Simulation summary

TlRbSiTe2S (C2/m); r2SCAN+rVV10 shifted to the HSE06 gap; refractive index at long wavelengths: 2.52; electronic permittivity: 6.34; refractive index at 589 nm: 2.83; birefringence at long wavelengths: 0.162; birefringence at 589 nm: 0.128; onset of direct absorption at 1 per μm: 2.39 eV
BiEuSr2O6 (R-3); r2SCAN shifted to the HSE06 gap; refractive index at long wavelengths: 1.91; electronic permittivity: 3.65; refractive index at 589 nm: 1.95; birefringence at long wavelengths: 0.017; birefringence at 589 nm: 0.015; Abbe number: 31
C12H16N2NiO8 (P-1); r2SCAN+rVV10 shifted to the HSE06 gap; refractive index at long wavelengths: 1.73; electronic permittivity: 2.98; refractive index at 589 nm: 1.76; birefringence at long wavelengths: 0.328; birefringence at 589 nm: 0.362; Abbe number: 31
MoEuO4Cl (P-1); r2SCAN shifted to the HSE06 gap; refractive index at long wavelengths: 2.02; electronic permittivity: 4.08; refractive index at 589 nm: 2.76; birefringence at long wavelengths: 0.252; birefringence at 589 nm: 1.507; onset of direct absorption at 1 per μm: 2.11 eV
LaBiF6 (Amm2); r2SCAN shifted to the HSE06 gap; refractive index at long wavelengths: 1.73; electronic permittivity: 2.99; refractive index at 589 nm: 1.75; birefringence at long wavelengths: 0.039; birefringence at 589 nm: 0.040; Abbe number: 52
HgC2NH8Br3 (P21/m); r2SCAN+rVV10 shifted to the HSE06 gap; refractive index at long wavelengths: 1.83; electronic permittivity: 3.34; refractive index at 589 nm: 1.88; birefringence at long wavelengths: 0.124; birefringence at 589 nm: 0.144; Abbe number: 21
Si2C3H6Cl4 (P-1); r2SCAN+rVV10 shifted to the HSE06 gap; refractive index at long wavelengths: 1.67; electronic permittivity: 2.79; refractive index at 589 nm: 1.69; birefringence at long wavelengths: 0.048; birefringence at 589 nm: 0.050; Abbe number: 51
PtF4 (Cmce); r2SCAN+rVV10 shifted to the HSE06 gap; refractive index at long wavelengths: 2.19; electronic permittivity: 4.80; refractive index at 589 nm: 2.55; birefringence at long wavelengths: 0.363; birefringence at 589 nm: 0.753; onset of direct absorption at 1 per μm: 2.31 eV
theta-Al2O3 (C2/m); r2SCAN shifted to the HSE06 gap; refractive index at long wavelengths: 1.68; electronic permittivity: 2.83; refractive index at 589 nm: 1.69; birefringence at long wavelengths: 0.014; birefringence at 589 nm: 0.014; Abbe number: 80; vs observed: Al2O3 (corundum, R-3c): size of the birefringence 0.0082 (at 589 nm); Al2O3 (phase not stated): refractive index 1.768 (single crystal, at 589.3 nm, 300 K); Al2O3 (sapphire, R-3c): electronic permittivity 3.071 (single crystal, extrapolated from visible refractive index, refractive index dispersion)
CeK2SbSe4 (P2/m); r2SCAN+rVV10 shifted to the HSE06 gap; refractive index at long wavelengths: 2.48; electronic permittivity: 6.14; refractive index at 589 nm: 2.66; birefringence at long wavelengths: 0.239; birefringence at 589 nm: 0.348; onset of direct absorption at 1 per μm: 3.15 eV
TcPdF6 (R-3); r2SCAN shifted to the HSE06 gap; refractive index at long wavelengths: 1.82; electronic permittivity: 3.33; refractive index at 589 nm: 1.91; birefringence at long wavelengths: 0.051; birefringence at 589 nm: 0.066; Abbe number: 11
Na2Pb2MgO6 (C2/m); r2SCAN shifted to the HSE06 gap; refractive index at long wavelengths: 1.96; electronic permittivity: 3.86; refractive index at 589 nm: 2.05; birefringence at long wavelengths: 0.149; birefringence at 589 nm: 0.165; Abbe number: 14
Re3CsO6F10 (P-1); r2SCAN shifted to the HSE06 gap; refractive index at long wavelengths: 1.71; electronic permittivity: 2.93; refractive index at 589 nm: 1.74; birefringence at long wavelengths: 0.178; birefringence at 589 nm: 0.196; Abbe number: 32
LiAl2(OH)6Cl (P63/mcm); r2SCAN+rVV10 shifted to the HSE06 gap; refractive index at long wavelengths: 1.53; electronic permittivity: 2.35; refractive index at 589 nm: 1.55; birefringence at long wavelengths: 0.048; birefringence at 589 nm: 0.048; Abbe number: 67
V2PrK2RbO8 (P-3m1); r2SCAN shifted to the HSE06 gap; refractive index at long wavelengths: 1.81; electronic permittivity: 3.28; refractive index at 589 nm: 1.85; birefringence at long wavelengths: 0.065; birefringence at 589 nm: 0.069; Abbe number: 29
Cd(NO3)(OH)·H2O (Pbca); r2SCAN+rVV10 shifted to the HSE06 gap; refractive index at long wavelengths: 1.65; electronic permittivity: 2.71; refractive index at 589 nm: 1.67; birefringence at long wavelengths: 0.190; birefringence at 589 nm: 0.204; Abbe number: 45